With DFT-r2SCAN, we obtain for Cs<sub>4</sub>BSe<sub>2</sub>I<sub>3</sub> (C2/m, No. 12) an average volume per atom of 52.7 A^3/atom.

With vdW-DF3-opt2, we obtain for gamma-indium monoselenide (R3m, No. 160) a formation enthalpy of -0.48 eV/atom. In experiments on it, the formation enthalpy is -118 kJ/mol (rhombohedral, 298 K).

With DFT-PBE, we obtain for BeCN2 (I-43m) a net magnetic moment μ of 0.00 μB per atom.

Calculations on BiTi<sub>8</sub>O<sub>7</sub> (Cmmm, No. 65) with DFT-r2SCAN (remark: the magnetic order is undecided) yield a largest atomic magnetic moment of 0.29 μB, a magnetisation μ<sub>0M</sub> of 0.05 T, a spin polarization ratio at the Fermi energy (absolute value) of 26 % and a magnetic energy difference ΔE = E<sub>other</sub> − E<sub>FM</sub> (lowest-energy other order) of 1 meV per magnetic atom.

Calculations on Ta7NbS2 (P4/nmm) with r2SCAN+rVV10 yield a density ρ of 13.61 g/cm3, a decomposition energy ΔE<sub>d</sub> (compound minus competing phases) of 18 meV per atom, an E<sub>coh</sub> per atom of 7.58 eV/atom and a D(E<sub>F</sub>) of 0.63 per eV per atom.

With DFT-HSE06, we obtain for Li3AsSe4 (P-43m) a theoretical E<sub>gap</sub> of 1.03 eV.

Calculations on Pb<sub>2</sub>O(TeO<sub>3</sub>) (C2/m, No. 12) with DFT-r2SCAN yield an ε<sub>∞</sub> (r2SCAN) of 4.49.

With DFT-r2SCAN, we obtain for YNbC<sub>2</sub> (P6<sub>3</sub>/mmc, No. 194) a net magnetic moment μ of 0.00 μB per atom.